First-principles data

* CaPdSi (P2₁/c), Co_{Pd}, site fraction 1/8: PET-OMat-S (machine-learned potential) substitutional energy 1.16 eV